Simulation summary

SiCl<sub>3</sub>OH(ads) → SiCl<sub>3</sub>(ads) + OH(ads) on Mo/Si-terminated t-MoSi<sub>2</sub>(110)
functional: RPBE//rev-vdW-DF2
barrier height from the adsorbed reactant to the transition state: 0.81 eV
transition-state energy referenced to the vapour-phase reactant: 0.51 eV

elementary step CH<sub>3</sub>CHCH* → CH<sub>3</sub>CCH* + H* on D0₂₃-type ZrAl<sub>3</sub>(110) with Al termination
functional: r2SCAN+rVV10//rev-vdW-DF2
remark: the same calculation in rev-vdW-DF2 missed its lab check
barrier height from the adsorbed reactant to the transition state: 0.96 eV

reaction Ru(CH2CHCHCH2)(PhEt)* → Ru(PhEt)* + CH2CHCHCH2* on Ru(0001) precovered with 10.1 H per nm², 1.59 nm² cell, PhEt: ethylbenzene
functional: rev-vdW-DF2
remark: this method missed its lab check on clean surfaces' barriers; an adsorbate's ring lies on the surface, and has nearly left its metal; the barrier may be far too high, as the path may not begin at the reactant's lowest pose; the search may have missed a lower arrangement of the layer; the saddle is mainly another motion than the bond's breaking
barrier height from the adsorbed reactant to the transition state: 1.73 eV

the reaction Si2H6* → SiH3SiH2* + H* on Si-terminated tetragonal WSi2(112) precovered with 9.6 Si per nm², 1.24 nm² cell
functional: rev-vdW-DF2
remark: this method missed its lab check on clean surfaces' barriers; the surface itself rearranges
barrier height from the adsorbed reactant to the transition state: 0.27 eV
activation energy of the reverse reaction from the separately adsorbed products: 1.03 eV
transition-state energy referenced to the vapour-phase reactant: -0.40 eV
ΔΔE_TS (covered − clean, each vs. gas phase): -0.29 eV

reaction Si3H8* → SiH3SiHSiH3* + H* on Si-terminated MnP-type RhSi(011) (axes b < a < c) precovered with 4.4 CH2CHCH2 per nm², 1.58 nm² cell
functional: RPBE//rev-vdW-DF2
remark: the saddle has no imaginary mode on a rigid slab; the barrier may be too low, as DFT didn't follow the whole path; the reactant is unbound in this method, so this means little
barrier height from the adsorbed reactant to the transition state: 2.22 eV

transfer of the cyclic CCHCHCHCH ligand from adsorbed Ir(cyclo[CCHCHCHCH])(C<sub>2</sub>H<sub>4</sub>)<sub>2</sub> to the Ir(100) surface, giving Ir(C<sub>2</sub>H<sub>4</sub>)<sub>2</sub>* and cyclo[CCHCHCHCH]*
functional: rev-vdW-DF2
remark: this method missed its lab check; an adsorbate's ring lies on the surface, and has nearly left its metal
barrier height from the adsorbed reactant to the transition state: 0.49 eV

Cl loss from MoO<sub>2</sub>Cl<sub>2</sub>* to give MoO<sub>2</sub>Cl* and Cl* on the Si-terminated (110) facet of Mo<sub>3</sub>Si already carrying 11.8 O adatoms per nm², 1.35 nm² cell
functional: optB88-vdW//rev-vdW-DF2
remark: the same calculation in rev-vdW-DF2 missed its lab check on clean surfaces' barriers; the surface itself rearranges; the layer rearranges into a higher form than its reference, and a lower one may exist; it may split as it lands; the layer has a lower arrangement that the search missed
barrier height from the adsorbed reactant to the transition state: 0.51 eV

the reaction SiH4* → SiH3* + H* on Ru/Si-terminated CsCl-type RuSi(110) precovered with 8.2 Cl per nm², 0.97 nm² cell
functional: rev-vdW-DF2
remark: this method missed its lab check on clean surfaces' barriers; the surface itself rearranges; the layer has a lower arrangement that the search missed; the layer rearranges into a higher form than its reference, and a lower one may exist; the search may have missed a lower arrangement of the layer
barrier height from the adsorbed reactant to the transition state: 0.38 eV

*CH<sub>2</sub>OH → *HCHO + *H on the Al/Ru-terminated RuAl(110) facet
functional: rev-vdW-DF2
remark: this method missed its lab check
barrier height from the adsorbed reactant to the transition state: 0.69 eV

the reaction cyclo[CH(O)CHCH2CH2CHCH]* → cyclo[CH(O)CHCHCH2CHCH]* + H* on Rh(100)
functional: optB88-vdW//rev-vdW-DF2
remark: the same calculation in rev-vdW-DF2 missed its lab check
barrier height from the adsorbed reactant to the transition state: 0.24 eV

reaction Co(Me-amd)2* → Co(CH3NC(CH2)NCH3)(Me-amd)* + H* on Si-terminated CoSi2(111) precovered with 8.1 H per nm², 1.49 nm² cell, Me-amd: N,N'-dimethylacetamidinate
functional: optB88-vdW//rev-vdW-DF2
remark: the same calculation in rev-vdW-DF2 missed its lab check on clean surfaces' barriers; it may split as it lands; the layer has a lower arrangement that the search missed
barrier height from the adsorbed reactant to the transition state: 1.43 eV

CH<sub>3</sub>OH(ads) → CH<sub>3</sub>O(ads) + H(ads) on Mo(321) at a CO precoverage of 9.0 nm⁻², 1.11 nm² cell
functional: optB88-vdW//rev-vdW-DF2
remark: the same calculation in rev-vdW-DF2 missed its lab check on clean surfaces' barriers; the layer has a lower arrangement that the search missed; the layer rearranges into a higher form than its reference, and a lower one may exist; the search may have missed a lower arrangement of the layer
barrier height from the adsorbed reactant to the transition state: 0.81 eV
ΔΔE_TS (covered − clean, each vs. gas phase): 0.32 eV